Calculations on a 2D form of NiO (+1% biaxial strain in its plane) with PW91 yield a work function of 5.05 eV.
With GGA-PBEsol, we obtain for a 2D form of HfPbTe2Se2 (on the lattice of HfSnTe2Se2) (remark: doubtful) a work function of 5.27 eV.
With GGA-PBE, we obtain for a 2D form of MoReTe4 a work function of 4.40 eV.
Calculations on a 2D form of TiPtSTe3 (+0.75% biaxial strain in its plane) with r2SCAN+rVV10 (remark: doubtful) yield a work function of 4.48 eV.
Calculations on a 2D form of NbSSe (+3% uniaxial strain in its plane, at right angles to a shortest lattice vector) with GGA-PBEsol (remark: doubtful) yield a work function of 5.71 eV.
With r²SCAN, we obtain for a sheet of GaSbSeTe2 (remark: doubtful) a work function of 5.30 eV.
With LDA, we obtain for a 2D form of TiMoSeTe3 (remark: doubtful) a work function of 5.30 eV.
Calculations on a 2D form of ReMoS2Se2 with GGA-PBE (remark: doubtful) yield a work function of 4.07 eV.
With LDA, we obtain for a 2D form of HfPtSe2Te2 (remark: doubtful) a work function of 4.89 eV.
With GGA-PBEsol, we obtain for a 2D form of WMoTe4 a work function of 4.47 eV.
With revPBE, we obtain for a 2D form of SrHfTe6 (+1% biaxial strain in its plane) (remark: doubtful) a work function of 4.98 eV.
Calculations on a sheet of Hf4TiSe10 with LDA (remark: doubtful) yield a work function of 5.46 eV.